{"formula": "a shorted capacitor of polar (Pca21) Hf0.5Zr0.5O2 (001) between Ti-ended TiB2(0001) electrodes", "case": "8 cation planes thick, ordered alloy, AlB2-type TiB2 strained to fit the film, abrupt single-domain model, polarization counted from cubic fluorite, planes counted from the interface that the polarization points away from", "xc": "r²SCAN+rVV10", "remark": "not checked against measurements", "layer-averaged cation Bader charge (cation layer 1) [e]": 2.21, "layer-averaged cation Bader charge (cation layer 2) [e]": 2.67, "layer-averaged cation Bader charge (cation layer 3) [e]": 2.67, "layer-averaged cation Bader charge (cation layer 4) [e]": 2.67, "layer-averaged cation Bader charge (cation layer 5) [e]": 2.67, "layer-averaged cation Bader charge (cation layer 6) [e]": 2.65}
{"formula": "clean tungsten (110) surface", "case": "reaction [C2H3O2]* + HfCp2Cl2 → Cl* + [C2H3O2]Hf(C5H5)2Cl* (HfCp2Cl2 = dichlorobis(cyclopentadienyl)hafnium) at a full inhibitor layer of acetic acid (bound by AcOH → C2H3O2* + ½ H2; 7.4 per nm²), less one molecule per cell,, 1.48 nm² cell", "xc": "rev-vdW-DF2//r²SCAN+rVV10", "remark": "not checked against measurements; a structure isn't fully relaxed; from a constrained structure, not a true saddle; its electronic state is in doubt; the true top may be higher", "activation energy Ea referenced to the adsorbed state [eV]": 2.20}
{"formula": "adsorbed SF6 on bare amorphous InGaZnO4", "case": "coverage 0.86 per nm², intact", "xc": "HSE06-D3//r²SCAN+rVV10", "remark": "not checked against measurements; one small patch, and a learned potential made the glass", "ΔE_ads (negative means binding) [eV]": -0.39}
{"formula": "CH2CHCH2/Mo(321)", "xc": "rev-vdW-DF2", "nearest-neighbour C_ads–Mo_surf distance [Å]": 2.20, "length of the longest C-H bond within the adsorbed species [Å]": 1.11, "C-C bond length of the adsorbed species [Å]": 1.45}
{"formula": "single Pb atom on free-standing graphene with a divacancy whose rim is decorated with one H on each of its 4 atoms", "xc": "RPBE on r²SCAN+rVV10 geometries", "remark": "not checked against measurements", "barrier to cross the sheet from its landing position [eV]": 3.47, "through-plane migration barrier across the sheet from the deepest site [eV]": 3.54}
{"formula": "3C-silicon carbide", "case": "point defect Rh_Si, charge +1, no free-carrier scattering, 1e20 defects/cm³", "xc": "r²SCAN + T-matrix and Boltzmann transport", "remark": "this method missed its lab check on dopants that give free carriers; may not be converged in the phonon mesh", "phonon thermal conductivity at 300 K with the defect's mass mismatch but unchanged force constants [W/m·K]": 224}
{"formula": "amorphous mixed oxide of indium, gallium and zinc in the atomic proportions 1:3:2", "case": "O atom (bonded to 1 Ga and 3 Zn; to 1 Ga and 2 Zn without the defect; 3.53 Å from the defect) at interstitial H (charge +1; as a hydroxyl; nearest metals Zn at 2.2 Å, Zn at 2.4 Å, Ga at 2.4 Å, Zn at 2.5 Å and Zn at 2.5 Å)", "xc": "HSE06 on r²SCAN geometries", "remark": "such values missed their lab check; a learned potential made the glass", "nuclear quadrupole coupling constant C_Q of ¹⁷O [MHz]": 2.96}
{"formula": "the reaction SiI2CH3* → SiICH3* + I* on Cu(111)", "xc": "rev-vdW-DF2", "remark": "this method missed its lab check; the saddle is mainly another motion than the bond's breaking; further bonds break past the saddle; the top lies below the separated reactants or products", "intrinsic activation energy of the surface step, from the adsorbed reactant [eV]": 0.29}
{"formula": "tetragonal (P42/nmc) Hf0.5Zr0.5O2 doped with Ge on 3.12% of the cation sites, plus uncompensated vacancies on 3.12% of the O sites", "case": "stress-free, one quasi-random Zr16Hf15GeO62 cell", "xc": "r²SCAN", "remark": "not checked against measurements; the tetragonal cell is distorted, and is tetragonal only on average", "mean high-frequency relative permittivity": 5.23}
{"formula": "wurtzite Al0.75Sc0.25N with substitutional Mg (4.17% of cations) and substitutional O (4.17% of anions)", "case": "stress-free, one quasi-random Al34Sc12Mg2N46O2 cell, lowest unconstrained path found for polarization reversal in 48 formula units", "xc": "r²SCAN", "remark": "not checked against measurements", "switching barrier Eb [meV per formula unit]": 71.3}
{"formula": "Mo(HCl)(NH2)* → Mo(NH2)* + HCl* on the Mo/N-terminated β-Mo2N(001) surface", "xc": "rev-vdW-DF2", "remark": "this method missed its lab check; only an estimate, as no saddle converged; further bonds break past the saddle", "intrinsic activation energy of the surface step, from the adsorbed reactant [eV]": 0.37}
{"formula": "In4AsP3", "sg": "P-43m", "case": "interstitial Mo, an ordered alloy", "xc": "HSE06", "remark": "a lower state may be missing; a charge may not be stable; this method missed its lab check on levels", "emission bandwidth at 300 K for hole capture by a center of charge +1 [eV]": 0.23}